DFT results

PBE0-D3(BJ) predicts that the gas-phase reaction Fe(dmap)3 → Fe(dmap)2 + dmap (dmap: 1-dimethylamino-2-propoxo) has a d_reactant(Fe-O), leaving ligand of 1.831 Å, a d_reactant(Fe-N), leaving ligand of 3.712 Å, an overall Wiberg-Mayer bond order between the leaving ligand and the rest of the complex of 0.61, a k_rel (relaxed force constant) of the bond undergoing dissociation of 278 N/m, a q_Bader(LG), reactant (LG = leaving group) of -0.65 e and a vertical bond dissociation energy, electronic energy only of 352 kJ mol⁻¹. PBE0-D3(BJ) gives the gas-phase reaction Fe(dmamp)2 → Fe(dmamp) + dmamp (dmamp: 1-dimethylamino-2-methyl-2-propoxo) (remark: a ground state's spin is unsure) a d_reactant(Fe-O), leaving ligand of 1.871 Å, a d_reactant(Fe-N), leaving ligand of 2.221 Å, an overall Wiberg-Mayer bond order between the leaving ligand and the rest of the complex of 0.68, a q_Bader(LG), reactant (LG = leaving group) of -0.66 e and a vertical bond dissociation energy, electronic energy only of 484 kJ mol⁻¹. PBE0-D3(BJ) predicts that the gas-phase reaction Fe(thd)3 → Fe(thd)2 + thd (thd: 2,2,6,6-tetramethyl-3,5-heptanedionato) (remark: a ground state's spin is unsure) has a d_reactant(Fe-O), leaving ligand of 2.035 Å, an overall Wiberg-Mayer bond order between the leaving ligand and the rest of the complex of 0.59, a q_Bader(LG), reactant (LG = leaving group) of -0.69 e and a vertical bond dissociation energy, electronic energy only of 374 kJ mol⁻¹. PBE0-D3(BJ) predicts that the gas-phase reaction Fe(CO)4(OH2) → Fe(CO)4 + H2O has a d_reactant(Fe-O), leaving ligand of 2.102 Å, an overall Wiberg-Mayer bond order between the leaving ligand and the rest of the complex of 0.22, a k_rel (relaxed force constant) of the bond undergoing dissociation of 95 N/m, a q_Bader(LG), reactant (LG = leaving group) of 0.09 e and a vertical bond dissociation energy, electronic energy only of 113 kJ mol⁻¹.